| compound | symmetry | case | theory | remark | result |
|---|---|---|---|---|---|
| clean Si(001)-(2×1) surface | - | reaction PH3(g) → PH2* + H* (dissociative adsorption; PH2 goes to the Si atom and H to the P atom) at the two atoms of one dimer (bare Si and bare P), 2.36 nm² supercell | transition-state theory on r2SCAN+rVV10 | this method missed its lab check on barriers; a lower path may exist | common logarithm of the barrier-crossing frequency per free site, in s⁻¹, from the gas at 1 Torr and 400 °C 3.0; common logarithm of the barrier-crossing frequency per free site, in s⁻¹, from the gas at 1 Torr and 600 °C 2.9; common logarithm of the barrier-crossing frequency per free site, in s⁻¹, from the gas at 1 Torr and 800 °C 2.9; common logarithm of the barrier-crossing frequency per free site, in s⁻¹, from the gas at 1 Torr and 1000 °C 2.9 |
| bare Cu(111) versus β-Si3N4(0001) with 6.0 OH and 6.0 NH per nm² | - | initial uptake of tetrakis(ethylmethylamido)hafnium with no inhibitor, precursor at 10 Pa | transition-state theory on r2SCAN+rVV10 (no better than guessing on published processes) | this method missed its lab check on sticking probabilities; first steps on ideal surfaces, not a film's selectivity; the slab has a lower form; this approach missed its lab check on selectivity; uptake on Cu(111) may be too high; uptake on hydroxylated Si3N4 may be too high | log10(rate on Cu(111) / rate on hydroxylated Si3N4) at 150 °C 0.0; log10(rate on Cu(111) / rate on hydroxylated Si3N4) at 250 °C 0.0; log10(rate on Cu(111) / rate on hydroxylated Si3N4) at 350 °C 0.0 |
| pyridine adsorbed on hydroxylated monoclinic HfO2(-111), with 2.3 terminal OH, 2.3 bridging OH and 2.3 H2O per nm² | - | 0.76 intact molecules per nm² | ωB97M-V//r2SCAN+rVV10 | not checked against measurements | E_slab+ads − E_slab − E_ads,free -1.28 eV |
| gaseous ReBr | - | name: rhenium monobromide | ωB97X-D3(BJ) | a ground state's spin is unsure | zero-point energy 0.014 eV; harmonic wavenumber (ωe) 230 1/cm |
| capture of a free electron by vapor-phase CO(OH)2 with dissociation to HOCO⁻ + OH | - | parent molecule: carbonic acid | PBE0-D3(BJ)//ωB97X-D3(BJ) | not checked against measurements | Eth (thermochemical, 0 K) 3.46 eV |
| gaseous AlCl2 | - | name: aluminium dichloride | PBE0-D3(BJ)//ωB97X-D3(BJ) | not checked against measurements | IE_v 8.90 eV; vertical electron affinity (VEA) 1.73 eV; EA (adiabatic) 2.22 eV; anion VDE 2.73 eV |
| gas-phase dissociative electron attachment e⁻ + ZnCl(NEtMe) → ZnCl + NEtMe⁻ | - | - | CCSD(T)//ωB97X-D3(BJ) | not checked against measurements | Eth (thermochemical, 0 K) 2.54 eV |
| erbium-doped HfO2 in the polar Pca2_1 phase, Er on 6.25% of cation sites with compensating V_O on 1.56% of O sites | - | (001) growth plane, -2% biaxial strain, disorder represented by a single quasi-random Hf30Er2O63 supercell | DFT (PBEsol) | not checked against measurements; 4f levels left out | theoretical energy gap (counting any defect levels) 3.4 eV |
| Rh(acac)(CO)2 adsorbed on Rh(111) precovered with 7.6 O per nm² | - | 1.57 nm² cell, acac: acetylacetonate | RPBE//rev-vdW-DF2 | the same calculation in rev-vdW-DF2 missed its lab check on clean surfaces; the layer rearranges into a higher form than its reference, and a lower one may exist; the search may have missed a lower arrangement of the layer | chemisorption or physisorption energy (negative if bound) 1.29 eV; shift in adsorption energy vs. the clean surface (positive if weaker) 1.97 eV |
| Nb4N3 | I4/mmm | Nb vacancy diffusion, self-diffusion, X-rich limits taken at the pure elements or where vacancies form spontaneously, without other compounds of the system | optB86b-vdW on r2SCAN geometries | the same calculation in r2SCAN missed its lab check; diffusion in real samples may be far faster | activation energy of diffusion with equilibrium vacancies, Nb-rich 5.11 eV; activation energy of diffusion with equilibrium vacancies, N-rich 3.10 eV |
| monoclinic P21/c ZrO2 with 6.25% cation-site Pb doping and 3.12% of O sites vacant for charge compensation | - | no applied stress, one SQS realization with cell contents Zr30Pb2O62 | HSE06 hybrid DFT | - | mean static dielectric constant at fixed strain 21.7; smallest principal component of the clamped static dielectric tensor 18.7; ε2^S (static, ε1^S ≤ ε2^S ≤ ε3^S, principal values) 21.6; largest principal low-frequency dielectric constant, clamped (fixed strain) 24.7 |
| amorphous In-Ga-Zn-O (In:Ga:Zn = 3:1:1) | - | In atom (neighbours O at 2.12, 2.13, 2.14, 2.17, 2.28 and 2.32 Å; nearest metal In at 3.05 Å; 2.68 Å from the defect) at interstitial H (charge +1; as a hydroxyl; nearest metals In at 2.6 Å, Zn at 2.7 Å, In at 2.7 Å, Ga at 2.7 Å and In at 2.8 Å) | r2SCAN meta-GGA | not checked against measurements; a learned potential made the glass; without the cell's charged background, about 0.2 eV higher per unit of positive charge; with the core hole its sign may differ | In 1s binding energy shift in the initial-state approximation, relative to the In mean in the pristine film 0.29 eV; initial-state In 1s core-level shift (CLS) from the same atom's binding energy in the pristine structure 0.27 eV |
| amorphous gallium-zinc oxide (2:1 Ga:Zn) | - | O atom (bonded to 2 Ga and 1 Zn at 1.84 to 1.93 Å), sample 1, generated by quenching, no defect introduced | r2SCAN meta-GGA | such values missed their lab check; a learned potential made the glass | electric quadrupole coupling constant C_Q of the O-17 nucleus 5.40 MHz; electric field gradient asymmetry parameter 0.24 |
| bare W(110) surface | - | reaction HfCp(NMe2)3 → C11H22HfN3* + H* (by C-H scission; HfCp(NMe2)3 = (cyclopentadienyl)tris(dimethylamido)hafnium) at a full inhibitor layer of hexafluoroacetylacetone (enol) (bound by Hhfac → C5HO2F6* + ½ H2; 2.0 per nm²), at a gas pressure of 10 Pa, in a 1.48 nm² simulation cell | transition-state theory on optB88-vdW//r2SCAN+rVV10 | not checked against measurements; a product has no bond to the surface, and might desorb; assumes that the H is carried off; with estimated vibrations | log10 of the site-normalized net reaction rate in s⁻¹ at 150 °C, with competing channels neglected 1.1; log10 of the site-normalized net reaction rate in s⁻¹ at 250 °C, with competing channels neglected -0.5; log10 of the site-normalized net reaction rate in s⁻¹ at 350 °C, with competing channels neglected -1.5 |
| bare Ru(0001) surface | - | reaction Ru(tmm)(CO)3 → Ru(tmm)(CO)2* + CO* (Ru(tmm)(CO)3 = tricarbonyl(trimethylenemethane)ruthenium) at a full inhibitor layer of (dimethylamino)trimethylsilane (bound by SiMe3(NMe2) → SiC5H14N* + ½ H2; 1.9 per nm²), surface cell area 1.57 nm² | r2SCAN+rVV10 | the inhibitors move aside, over an unknown barrier | Bader charge of the reacting C atom at the transition state 0.70 e |
| the reaction CHCHO* → C2H2* + O* on Mo(111) | - | - | harmonic transition-state theory on optB88-vdW//rev-vdW-DF2 | the same calculation in rev-vdW-DF2 missed its lab check on barriers | log10(k1/s⁻¹), forward step, T = 200 °C 5.4; log10(k1/s⁻¹), forward step, T = 300 °C 6.6; log10(k1/s⁻¹), forward step, T = 400 °C 7.5; log10 kb (s⁻¹ per site, unit coverages) at 300 °C -2.9 |
| initially bare Si(100), with buckled dimers (p(2×2)), after adding 10.2 Cl per nm² | - | one impact of a neutral 25 eV Ar atom, incident along the normal, aimed at a point 0.1 Å from the middle of the widest gap between the top atoms, on a line that passes 0.29 Å from Cl 1.1 Å below the top and 0.60 Å from Si 3.0 Å below the top, slab at 0 K, at the moment of the greatest force on the projectile | r2SCAN meta-GGA | not checked against measurements; one trajectory, not a mean | potential energy with respect to the substrate at rest and the projectile at infinite separation 13.20 eV |
| gas-phase ion-pair formation e⁻ + RhCp(CO)(PH3) → Rh(CO)(PH3)⁺ + Cp⁻ + e⁻ | - | - | ωB97M-V//ωB97X-D3(BJ) | not checked against measurements; a ground state's spin is unsure | Eth (thermochemical, 0 K) 8.70 eV |
| amorphous In-Ga-Zn-O (In:Ga:Zn = 3:1:2) | - | O atom (neighbours Ga at 1.85 Å (which has 5 O), Zn at 1.97 Å (4 O), Zn at 2.02 Å (4 O), In at 2.25 Å (4 O); 2.87 Å from the defect) at an O vacancy (charge 0; the missing O was bonded to 2 In and 1 Ga; nearest metals In at 1.5 Å, In at 1.6 Å, Ga at 2.9 Å, Ga at 3.1 Å and In at 3.4 Å), 1 eV broadening, energies calibrated against the measured ZnO peak | r2SCAN with half a core hole | such values missed their lab check; a learned potential made the glass; it may ionize in a larger cell; includes a lasting rearrangement of the glass | onset energy of the oxygen K-edge NEXAFS spectrum at the 0.25 Mb level 531.84 eV; center of gravity of the O K-edge absorption from 528 to 548 eV 539.25 eV; O K-edge XANES peak energy (peak 1 of 3) 535.9 eV; O K-edge absorption peak energy (2nd of 3 peaks) 540.2 eV; energy of the 3rd of 3 peaks in the O K-edge XAS spectrum 543.1 eV |
| gas-phase reaction BiCl2(OiPr) → BiCl2 + OiPr | - | - | r2SCAN-D4//PBE0-D3(BJ) | not checked against measurements | bond dissociation enthalpy (BDE) at 298 K 249.0 kJ mol⁻¹ |
| 4H-SiC | - | migration of the Ge_Si–Va_Si pair, path: the lowest for long-range travel, charge 0 | r2SCAN meta-GGA | a rival form or path lies close; the pair may not be bound; the supercell may bias an open shell's anisotropy; not checked against measurements | slope of migration energy vs. tensile biaxial strain in the (001) plane -222 meV/%; (∂Em/∂ε)_min over orientations, uniaxial stress along [100], tension positive -145 meV/%; (∂Em/∂ε)_max over orientations, uniaxial stress along [100], tension positive 4 meV/% |
| gas-phase ion-pair production with cation rearrangement (e⁻ + SbOCl3 → SbOCl2⁺ + Cl⁻ + e⁻) | - | - | B2GP-PLYP-D3(BJ)//ωB97X-D3(BJ) | not checked against measurements | Eth (thermochemical, 0 K) 8.51 eV |
| interstitial C near the SiO2/4H-SiC interfaces on both polar faces | - | depth 2.2 Å in a-SiO2 from interface 2 with the C face (000-1) of 4H-SiC, bonding 2O+1Si (charge +2) and 1O+2Si (charge -2) | TASK | one site in one model; one charge is only metastable; includes a wider rearrangement of the stack; the same calculation in HSE06 missed its lab check | defect level (+2/+1) above EV of 4H-SiC -0.08 eV; defect level (0/-1) above EV of 4H-SiC 3.16 eV |
| a shorted capacitor of tetragonal (P4mm) PbTiO3 (001) between RuO2-ended SrRuO3(001) electrodes | - | 9 cation planes thick, ending in PbO, cubic perovskite SrRuO3 strained to fit the film, abrupt single-domain model | PBEsol with a finer k-mesh on r2SCAN+rVV10 geometries | the same calculation in r2SCAN+rVV10 missed its lab check; the film is so thin that its interfaces distort its middle; a band edge may be pinned at the Fermi level; includes any change in the interface's bonding | Φn(P away from electrode) − Φn(P toward electrode) 0.55 eV |
| the aqueous cleavage of the Si-O bond of SiH(SiH3)2-OH (a cluster model of silicon) by HF with H3O⁺ | - | 3 further explicit waters, etchant at 1 mol/L, its parts already together, associative path | ωB97M-V/SMD//B3LYP-D4 | this method missed its lab check; the change with temperature is unreliable | ΔG‡ at 80 °C (maximum rise in G from the reactants or any prior minimum) 53.0 kJ mol⁻¹; common logarithm of the transition-state theory (TST) rate per bond per second with 1 molar pre-associated etchant at 80 °C 5.0 |
| the gas-phase reaction Ti(MeCp)(OMe)3 → Ti(MeCp)(OMe)2 + OMe | - | - | a collision-limit estimate on ωB97M-V//PBE0-D3(BJ) | not checked against measurements; unsure, as CCSD(T) disagrees | log10(k∞,max/s⁻¹) at 200 °C -17.3; log10(k∞,max/s⁻¹) at 300 °C -10.8; log10(k∞,max/s⁻¹) at 400 °C -6.3 |
| Si3N4 on the polar planes of Al0.25Ga0.75N | - | Si atom (bonded to 4 N at 1.70 to 1.87 Å; 3.1 Å from the defect's centre; 2.2 Å into the amorphous Si3N4 from the interface at the metal face (0001) of Al0.25Ga0.75N) at an N dangling bond (backed by two Si) (charge +1; 3.5 Å into the amorphous Si3N4 from the interface at the metal face (0001) of Al0.25Ga0.75N) in a stack | PBEsol ΔSCF on HSE06 geometries | atoms' shifts narrowly missed their lab check; one small model of the interface; the frozen core made Si's shifts 12% too large in test molecules | Si 2p core-level shift relative to the same atom in the defect-free structure 0.37 eV; Si 2p ΔBE, initial-state part (with defect minus without, same atom) 0.39 eV; final-state (screening) contribution to the Si 2p binding energy shift relative to the same atom in the defect-free structure -0.02 eV |
| gas-phase reaction ZrBr4 + NH3 → ZrBr3(NH2) + HBr | - | - | CCSD(T)//PBE0-D3(BJ) | not checked against measurements; the barrier from the reactants' complex may be much higher | ΔH‡ (298 K), one step, relative to separated reactants 78.3 kJ mol⁻¹ |
| the reaction RuCp2* → Ru(Cp)* + (Cp)* on Al-terminated RuAl(100) | - | - | rev-vdW-DF2 | this method missed its lab check; the saddle is mainly another motion than the bond's breaking | reaction barrier measured from the adsorbed reactant 1.72 eV; apparent activation barrier, referenced to the gas-phase reactant 1.16 eV |
| amorphous In-Ga-Zn oxide (In:Ga:Zn = 10:1:1) | - | O atom (neighbours In at 2.13 Å (which has 5 O), In at 2.16 Å (5 O), In at 2.28 Å (6 O), In at 2.42 Å (5 O); 2.72 Å from the defect) at an O vacancy (charge 0; the missing O was bonded to 4 In; nearest metals In at 1.9 Å, In at 2.1 Å, In at 2.3 Å, In at 2.3 Å and In at 3.4 Å), 1 eV broadening, energy scale calibrated to ZnO's measured peak | LAK with a full core hole on r2SCAN geometries | not checked against measurements; a learned potential made the glass | cross section at the 1st of 3 maxima in the O K-edge NEXAFS spectrum 0.81 Mb; X-ray absorption cross-section σ at the 2nd of 3 O K-edge peaks 0.78 Mb; O K-edge XAS peak height (absolute cross section, 3rd of 3 peaks) 0.34 Mb |
| amorphous phase of HfAl2O5 | - | reaction Hf-O + H2O → Hf-OH + H-O of one molecule with one Hf-O bond, attack at Hf in 7-fold O coordination, breaking a typical 2.08 Å bond to O, which has 1 Al and 3 Hf nearest neighbors and bond angles of 100°, 100° and 115° with that bond | PBE0-D3(BJ) on r2SCAN+rVV10 geometries | a learned potential made the glass; the molecule falls apart with no barrier; the attacked bond doesn't fully break | theoretical cell bandgap at the Γ point after the reaction 6.52 eV |
| the gas-phase dissociative ionization e⁻ + Hf(NMe2)(OH) → Hf(OH) + NMe2⁺ + 2 e⁻ | - | - | B2GP-PLYP-D3(BJ)//ωB97X-D3(BJ) | not checked against measurements; a ground state's spin is unsure; the ion is taken intact, though it has a lower isomer | Eth (thermochemical, 0 K) 12.85 eV |